Simulation summary

HSE06 gives Ag(O₂)F (No. 63) a largest sphere-integrated O moment magnitude of 0.53 Bohr magnetons.
HSE06 predicts that RbCu₂F₄ (No. 88) has a largest sphere-integrated Cu moment magnitude of 0.42 Bohr magnetons.
HSE06 gives Tl₃PbCu₂F₉ (No. 12) a largest sphere-integrated Cu moment magnitude of 0.82 Bohr magnetons.
HSE06 predicts that NaCa₂MnCl₈ (No. 10) has a largest sphere-integrated Mn moment magnitude of 3.77 Bohr magnetons.
HSE06 gives K3FeO4 (Pnma) a largest sphere-integrated Fe moment magnitude of 2.28 Bohr magnetons and a largest sphere-integrated O moment magnitude of 0.15 Bohr magnetons.
HSE06 predicts that GaTi₅Se₈ (No. 1) has a largest sphere-integrated Ti moment magnitude of 0.84 Bohr magnetons.
HSE06 predicts that Mg₂PtGaO₆ (No. 146) has a largest sphere-integrated Pt moment magnitude of 0.35 Bohr magnetons and a largest sphere-integrated O moment magnitude of 0.11 Bohr magnetons.
HSE06 predicts that Li₂CrF₆ (No. 14) has a largest sphere-integrated Cr moment magnitude of 1.64 Bohr magnetons.
HSE06 gives NaMn₅Br₁₂ (No. 12) a largest sphere-integrated Mn moment magnitude of 4.56 Bohr magnetons.
HSE06 predicts that Ag₂Cl₂F (No. 9) has a largest sphere-integrated Ag moment magnitude of 0.29 Bohr magnetons and a largest sphere-integrated Cl moment magnitude of 0.22 Bohr magnetons.
HSE06 predicts that AlVO₃ (No. 1) has a largest sphere-integrated V moment magnitude of 1.48 Bohr magnetons.
HSE06 gives AgNi₂F₆ (No. 136) a largest sphere-integrated Ni moment magnitude of 1.74 Bohr magnetons and a largest sphere-integrated Ag moment magnitude of 0.63 Bohr magnetons.
HSE06 predicts that AgHg₃Cl₈ (No. 2) has a largest sphere-integrated Ag moment magnitude of 0.41 Bohr magnetons and a largest sphere-integrated Cl moment magnitude of 0.12 Bohr magnetons.
HSE06 predicts that AuTi2S4 (Fd-3m) has a largest sphere-integrated Ti moment magnitude of 0.72 Bohr magnetons.
When CuF2·2H2O (C2/m) is measured, the ordered moment is 0.8 μB (for Cu, neutron diffraction). HSE06 predicts that CuF₂·2H₂O (No. 12) has a largest sphere-integrated Cu moment magnitude of 0.81 Bohr magnetons.
HSE06 gives Tl₃Cu₂MnBr₉ (No. 164) a largest sphere-integrated Mn moment magnitude of 4.32 Bohr magnetons, a largest sphere-integrated Cu moment magnitude of 0.37 Bohr magnetons and a largest sphere-integrated Br moment magnitude of 0.13 Bohr magnetons.